First-principles data

VCr2 intermetallic (P2_1/m, #11) / DFT-r2SCAN / mean distance from the Cr site to its 14 nearest neighbours 2.638 Å
TaW2Ti4Cr2 intermetallic (C2/m, #12) / DFT-r2SCAN / mean distance from the Cr site to its 14 nearest neighbours 2.869 Å